Simulation summary

r2SCAN predicts that Ti2TcAl (P4/mmm) has a heat of formation of -0.6 eV per atom.

r2SCAN+rVV10 gives Ba3Au4Se4F2 (I-42m) a heat of formation of -1.7 eV per atom.

r2SCAN+U gives Cr2VO5 (C2/c) a heat of formation of -2.4 eV per atom.

r2SCAN predicts that LaScO3 (R-3c) has a heat of formation of -3.8 eV per atom.

r2SCAN gives BaSiF6 (R-3m) a heat of formation of -3.8 eV per atom. In experiments on it, the formation enthalpy is -2894 kJ/mol (298 K).

r2SCAN+U predicts that Li2NiO3 (C2/m) (without spin polarization) has a heat of formation of -1.6 eV per atom.

r2SCAN predicts that GaTa4Se8 (F-43m) has a heat of formation of -0.9 eV per atom.

PBE gives VOBr (Pmmn) a heat of formation of -1.6 eV per atom.

r2SCAN+D4 gives WMoTe4 (P-3m1) a heat of formation of -0.2 eV per atom.

PBE gives Zr2Pt2InBi (I-42d) a heat of formation of -0.8 eV per atom.

r2SCAN+rVV10 gives CaCl2 (P-62m) a heat of formation of -2.8 eV per atom. In experiments on CaCl2 (Pnnm), the formation enthalpy is -795.4 kJ/mol (298 K).

r2SCAN gives SiPN3 (P21) a heat of formation of -0.8 eV per atom.

r2SCAN predicts that NpNi (Fd-3m) has a heat of formation of -0.3 eV per atom.

r2SCAN gives Rb2Pb2O3 (I213) a heat of formation of -1.4 eV per atom.

r2SCAN+rVV10 predicts that Rb2CuInCl6 (P-3m1) has a heat of formation of -1.6 eV per atom.

r2SCAN gives BaAc2P2 (I4/mmm) a heat of formation of -1.3 eV per atom.